Simulation summary

Q: What does HSE06 on r2SCAN geometries give for an O atom (bonded to 3 In and 1 Zn; 3.77 Å from the defect) at an O vacancy (charge 0; the missing O was bonded to 4 In; nearest metals In at 2.2 Å, In at 2.2 Å, In at 2.4 Å, In at 2.4 Å and In at 3.1 Å) in amorphous mixed oxide of indium, gallium and zinc in the atomic proportions 4:2:3 (remark: such values missed their lab check; a learned potential made the glass)?
A: The quadrupole coupling C_Q of ¹⁷O is 4.06 MHz.